First-principles data

With r2SCAN meta-GGA, we obtain for Hf2NS2 (#166) a ρ_calc of 8.16 g/cm3, an E_coh per atom of 6.43 eV atom⁻¹ and an electronic density of states at the Fermi level N(EF) of 0.21 per eV per atom. With r²SCAN+rVV10, we obtain for the (01-11) face of SrAlSiH (#156) (remark: may be polar) a surface energy of 1.07 J m-2. With r2SCAN meta-GGA, we obtain for BaLu2O4 (#227) a magnetic moment of 0.00 μB per atom. Calculations on the (01-15) surface of Ba3PdO (R-3c) with r²SCAN+rVV10 yield a surface energy of 0.50 J m-2. With HSE (33% exact exchange) defect energies in mass action, we obtain for GaSb grown in a hydrogen ambient (10^−1 bar, 700 °C, anion share 0.8) with Zn at a doping level of 10^20.37 cm⁻³ and given a post-growth anneal at 400 °C a log10 p (cm^-3) of 20.36, a decimal logarithm of the solubility in atoms per cubic centimetre of 20.58 and a solute supersaturation Δμ of -0.131 eV. Calculations on the (100) face of YCuC (#131) with r2SCAN meta-GGA yield an electron work function of 2.19 eV. With r²SCAN+rVV10, we obtain for Hg2PtCl7 (#2) an E_compound − E_competing phases of 39 meV atom⁻¹. Calculations on ErRuSi (#62) with r2SCAN meta-GGA yield a cell volume per atom of 17.4 Å³ per atom.